Simulation summary

With HSE06, we obtain for YNi12B6 (space group R-3m) (r2SCAN structure) a Fermi velocity averaged over the Fermi surface of 4.08 ×10⁵ m/s.